DFT results

Zn substituting for Al near the a-Al2O3/a-InGaZnO4 interface, site in the amorphous Al2O3 film, 2.0 Å off interface 2, CN = 4 (O) | HSE06 hybrid DFT (remark: one site in one model; involves a charge at which the stack's own anions bond to each other; not converged with the cell's size; this method missed its lab check; includes rebonding) | ΔQ (+1/-1): 16.1 amu^½ Å